Crystal & Space group & System & Method & Remark & Result \\
\hline
LaAu2GeSb & #129 & - & SCAN & - & density of states within about 0.2 eV of the Fermi level 0.314 states/eV per atom \\
WSn2S4Se2 & #187 & - & TPSSh & doubtful: the step to a band edge, which was taken from another method's bands, may not hold here & theoretical smallest direct gap 1.234 eV \\
sodium sulfide NaS & #64 & shear strain of +2.25% between the [100] and [010] directions & vdW-DF-cx & - & hole mass (harmonic mean over directions) 1.538 m_e \\
zinc scandium aluminum oxide Zn2Sc3AlO8 & #166 & - & LDA & - & mean electron mass 0.37 electron masses \\